Calculated properties

- ZnNi2AsO6 (P1): r2SCAN+U shifted to the HSE06 gap refractive index at 589 nm (at 54° from b) 2.26, refractive index at 589 nm (at 15° from c) 2.82, refractive index at 589 nm (at 16° from a) 3.24
- C5H4N2O5Pb (P2_1/c): r2SCAN+rVV10 gap slope with pressure -69.5 meV/GPa, calculated gap slope with log volume 1.43 eV, calculated least direct gap slope with log volume 1.54 eV, hydrostatic bulk modulus 20.5 GPa